First-principles data

Within MACE-MPA-0 (machine-learned potential), orthorhombic lanthanum tantalate(010) (14.7 Å film) is found to have a surface energy γ of 0.70 J m⁻².
Na3Cl2Br(110) in I4/mmm (11.4 Å film) was studied in PET-OMat-S (machine-learned potential), where its surface energy γ equals 0.12 J m⁻².
Within DFT-PBEsol, Al2BAs3(11-20) in P3m1 (9.5 Å film) is found to have a surface energy γ of 0.60 J m⁻².
NiAl5(100) in C2/m (20.0 Å film) was studied in DFT (LDA), where its surface energy γ equals 0.89 J m⁻².